HSE06 predicts that tetragonal Au1 Ta1 (P4/mmm) (3 + 3 superlattice) has a density of states within about 0.4 eV of the Fermi level of 0.473 states/eV per atom. WC predicts that monoclinic B1 C3 Nb3 Ta1 (Cm) has a density of states within about 0.4 eV of the Fermi level of 0.353 states/eV per atom.